- Fe3Ni4Ga [#139]: r2SCAN heat of formation -0.2 eV/atom